Computed values

compound	space group	case	theory	result
TiZr2Si2	P4/mbm	-	PBEsol	D(E) averaged from about 0.2 eV below to about 0.2 eV above EF 0.994 states/eV per atom; Hill shear modulus 98.79 GPa; VRH-averaged elastic modulus E 242.1 GPa; single-crystal elastic constant C11 272.9 GPa; single-crystal elastic constant C12 75.80 GPa; single-crystal elastic constant C13 101.8 GPa
Sr2CuO2F2	I4/mmm	-	r²SCAN	D(E) averaged from about 0.2 eV below to about 0.2 eV above EF 0.100 states/eV per atom
V2ZnN	R-3m	at the lattice parameters of Ti2ZnN	HSE12s	D(E) averaged from about 0.2 eV below to about 0.2 eV above EF 0.498 states/eV per atom; mean Fermi speed 3.813 10⁵ m/s
ZrHfN2	Pmmn	-	v2-sregTM	D(E) averaged from about 0.2 eV below to about 0.2 eV above EF 0.307 states/eV per atom